Within r2SCAN ΔSCF on r2SCAN+rVV10 geometries, a surface In atom (bonded to 4 O, and to O of the adsorbate; 0.9 Å below the adsorbate-free surface's top heavy atom) beside adsorbed atomic O on bare bixbyite In2O3(111) (coverage 0.56 per nm²) (remark: a bond of the surface opens) is found to have a core-level In 3d5/2 binding-energy shift (relative to the substrate's own line) of -0.28 eV, an initial-state part of the In 3d5/2 shift (relative to the substrate's own line) of -0.40 eV and a final-state (screening) part of the In 3d5/2 shift (relative to the substrate's own line) of 0.12 eV.
An In atom (bonded to 3 Cl, and to O of the surface) of intact adsorbed InCl3 on low-cristobalite SiO₂ (101) facet carrying trimethylsilyloxy groups at 2.4/nm² and OH at 2.4/nm² (areal coverage of 0.61 per square nanometer) was studied in HSE06 ΔSCF on r2SCAN+rVV10 geometries (remark: not checked against measurements; one of several forms of this termination), where its core-level In 3d5/2 binding-energy shift (relative to In bonded to 3 Cl in gaseous InCl3) equals -2.21 eV.
Within PBEsol ΔSCF on r2SCAN+rVV10 geometries, an In atom (bonded to 2 O of the surface) of the adsorbed product of the step O-H* + InCp → O-In* + CpH on hydroxylated wurtzite ZnO(0001) (5.6 bridging OH/nm²) (areal coverage of 0.92 per square nanometer) (remark: not checked against measurements; the slab has an unscreened polarization field; the product may have lower forms) is found to have a core-level In 3d5/2 binding-energy shift (relative to In bonded to 5 C in gaseous InCp) of -2.87 eV.